InP (F-43m), ordered alloy with Al on 1 of 8 In sites, neutral In7AlP8 supercell, space group F-43m by r2SCAN -> mean lattice constant a (of the host's cell) 5.850 Å
W (Im-3m), ordered alloy with La on 1 of 16 W sites, charge-neutral W15La cell with Pm-3m symmetry by PBEsol -> mean lattice constant a (of the host's cell) 3.184 Å